[r2SCAN+rVV10] intermetallic Nb5Cu (space group Cmmm): average DOS within approximately ±0.2 eV of the Fermi level = 1.018 states/eV per atom
[r2SCAN+D3(BJ)] ordered Hf0.5Zr0.5S2 (space group P-3m1), under biaxial strain of +1.5% in the (0001) plane: E(ε) − E(0) = 5.126 meV per atom, average of the two in-plane principal stresses (tension taken as positive) = 2.478 GPa
[optB88-vdW] HfZrSe2Te2 (space group P-3m1), -1% biaxial strain in the (0001) plane: atomic volume = 28.2 A^3/atom
[PET-OMat-S+D3(BJ) (machine-learned potential)] In4NSbPAs (space group Cm), +1.5% [010] uniaxial strain: E(ε) − E(0) = 0.715 meV per atom, uniaxial stress (tension positive) = 0.669 GPa
[AM05] BaCa4Cd (space group P4/mmm), -1.5% biaxial strain in the (001) plane (remark: doubtful): E(ε) − E(0) = 1.815 meV per atom
[r2SCAN+SOC] beta-CoAl (remark: doubtful): average DOS within approximately ±0.4 eV of the Fermi level = 0.457 states/eV per atom
[HSE06] α-GeTe (space group R3m), +0.5% [1-100] uniaxial strain: calculated direct band gap = 1.024 eV, E(ε) − E(0) = 0.143 meV per atom, uniaxial stress (tension positive) = 0.336 GPa
[HSE06] SrCu3Ag2 (space group Imm2): E_f = 0.02 eV atom⁻¹
[r2SCAN] cesium gold arsenide (Cs2AuAs) (space group Cmcm): lattice parameter a = 11.14 Å, b-axis lattice constant = 7.818 Å, lattice parameter c = 6.797 Å, ρ = 6.035 g/cm^3, average nearest-neighbor distance = 3.099 Å, smallest first-neighbour distance of gold = 2.502 Å
[r2SCAN+rVV10] Sn2GeSiO8 (space group C2/m): atomic volume = 10.2 A^3/atom
[PBEsol] ordered KI1.5Br0.5 (space group C2/m): Γ-point frequency of the computational cell's topmost phonon branch = 175.2 cm⁻¹
[optB88-vdW] calcium ruthenium rhodium arsenide (CaRuRhAs2) (space group I-4m2): E_f = -0.69 eV atom⁻¹
[PET-MAD-S 1.6 (machine-learned potential)] lithium tin sulfide (Li2SnS3) (space group Imm2): compression modulus = 34 GPa
[PET-OMat-S (machine-learned potential)] La2Fe2AlSiC (space group Cm): atomic volume = 18.4 A^3/atom
[PBEsol] RbCsTeF6 (space group P3), under biaxial strain of -1% in the (0001) plane: lowest q = 0 optical phonon frequency ν_opt (minus sign if imaginary) = 42.15 cm⁻¹, relative permittivity εr (electronic contribution, averaged over directions) = 2.493, orientationally averaged refractive index in the long-wavelength limit = 1.579, birefringence n∥ − n⊥ relative to the optic axis = -0.054
[r2SCAN] intermetallic Au5In (space group P-62m): single-crystal elastic constant C33 = 164.0 GPa, single-crystal elastic constant C44 = 18.23 GPa, ν_VRH = 0.439, longitudinal wave velocity of the polycrystalline aggregate = 3.087 km/s, transverse sound velocity vt of the polycrystalline aggregate = 1.015 km/s, ΘD (elastic) = 131.1 K
[HSE06] intermetallic LiVPd2 (space group P4/mmm): E_f = -0.34 eV atom⁻¹
[SevenNet-0 (machine-learned potential)] sanmartinite (WZnO4), -2.4% [001] uniaxial strain: E(ε) − E(0) = 3.426 meV per atom, uniaxial stress (tension positive) = -3.916 GPa
[HISS] intermetallic TiIrRuSn (space group I-4m2) (remark: without LO-TO splitting): highest-frequency Γ mode without LO–TO splitting = 264 cm⁻¹
[PBEsol] cesium rubidium sulfide (CsRbS) (space group R-3m) (remark: doubtful): hole conductivity effective mass (directional harmonic mean) = 2.412 m_e
[PBEsol] intermetallic K3Ag3Bi2 (space group R-3m): average electron effective mass = 0.20 m_e
[LDA] lanthanum cadmium copper silicide (La2CdCuSi2) (space group P-6m2): average DOS within approximately ±0.2 eV of the Fermi level = 0.818 states/eV per atom
[PBEsol] intermetallic Sc4HfTiIn6 (space group I4/mmm): compression modulus = 85 GPa
[PBEsol] magnesium lanthanum hafnium oxide (MgLa2HfO6) (space group R-3), at the lattice parameters of MgLa2GeO6 (remark: without LO-TO splitting): highest-frequency Γ mode without LO–TO splitting = 818 cm⁻¹